Calculations on monoclinic BiSbGe₂O₇ [C2] with revTPSS (remark: doubtful: it includes the strain energy of another functional's geometry) yield an energy of mixing from Bi2Ge2O7 and Sb2Ge2O7 in the C2/m structure of -2.067 meV/atom.